First-principles data

We ran r2SCAN+rVV10 on Li₃GdAt₆ (C2, no. 5) and found that its Nv at 300 K is 5.1e+19 cm⁻³, its ΔE to next VB (same spin) is 0.00 eV and its depth of the opposite-spin valence-band top below the VBM is 0.09 eV.
We ran r2SCAN on Rh₂ZnGa (Pmma, no. 51) and found that its Rh 4d orbital occupancy per atom is 8.6, its EF-referenced center of mass of the occupied Rh 4d partial DOS is -2.41 eV, its Zn 3d orbital occupancy per atom is 10, its EF-referenced center of mass of the occupied Zn 3d partial DOS is -6.97 eV, its Ga 4s orbital occupancy per atom is 1.0 and its EF-referenced center of mass of the occupied Ga 4s partial DOS is -7.57 eV.
When Mg₂Ag₃ (C2/m, no. 12) is calculated with r2SCAN, the shortest Mg–Ag distance is 2.83 Å.
We ran r2SCAN on Sc₂Zn₃In₃ (Pmmm, no. 47) and found that its shortest Zn–In distance is 2.92 Å, its Zn–Zn nearest-neighbor distance is 2.93 Å, its shortest Sc–Zn distance is 2.97 Å and its In–In nearest-neighbor distance is 3.02 Å.
When Li₃Hg (Fm3̄m, no. 225) is calculated with r2SCAN, the 450 nm reflectance is 85 %, the 550 nm reflectance is 89 %, the 633 nm reflectance is 90 % and the 650 nm reflectance is 90 %.
When LaCo (R3̄m, no. 166) is calculated with r2SCAN+rVV10, the d ln M/d ln V is 0.25 and the bulk modulus −V(∂P/∂V) is 42.4 GPa.
When La3As2Se (P-3m1) is calculated with r2SCAN+rVV10, the elastic shear modulus is 42.6 GPa, the Young's modulus of elasticity is 107 GPa, the Poisson ratio (ν) is 0.25, the theoretical density is 6.16 g/cm^3, the bulk modulus −V(∂P/∂V) is 72.7 GPa and the elastic anisotropy (universal index) is 1.2.
When Sr₂HfIrO₆ (Fm3̄m, no. 225) is calculated with r2SCAN, the Bader volume averaged over Sr sites is 16.5 Å3, the Bader volume averaged over Hf sites is 9.5 Å3, the Bader volume averaged over Ir sites is 11.5 Å3 and the Bader volume averaged over O sites is 12.7 Å3.